Calculated properties

1. InBAsSb (No. 160): PET-OMat-S (machine-learned potential) lowest optical-branch frequency at the BZ center (negative for an imaginary mode) 24.56 cm^-1
2. ZrGeO4 (No. 119): DFT (LDA) calculated E_g (direct) 3.544 eV
3. Sn2NiPtHf2 (No. 160), (0001) biaxial strain, ε = +1.5%: DFT-PBEsol lattice parameter a 4.434 Å, c-axis length 21.16 Å, volumetric mass density 11.73 g/cm^3, mean NN distance 2.639 Å, shortest Pt–neighbor distance in the first coordination shell 2.712 Å, longest Pt–neighbour distance in the first coordination sphere 2.734 Å
4. SnCoCu2Se4 (No. 5), (001) biaxial strain, ε = +3%: hybrid DFT (HSE06) magnetic moment per atom 0.0 μB per atom
5. spinel LiTi2O4 (Fd-3m), +4.5% biaxial strain in the (001) plane: DFT (LDA) electronic DOS in a window of about ±0.4 eV centered on the Fermi energy 0.356 states/eV per atom
6. delta-TaN: rSCAN (remark: doubtful) Fermi-surface average of v_F 10.68 10⁵ m/s
7. NbC (Fm-3m), on the lattice of ZrC: DFT-PBEsol (remark: without LO-TO splitting) highest-frequency Γ mode without LO–TO splitting 386 cm^-1; vs experimental value: unstrained NbC (Fm-3m): zone-centre TO phonon 17 THz (zone-centre optical mode, TO and LO not distinguished)
8. Ga2ZnS4 (No. 40): DFT (r2SCAN) (remark: doubtful: it includes the strain energy of another functional's geometry) E − E(I-4 ordering) 20.09 meV/atom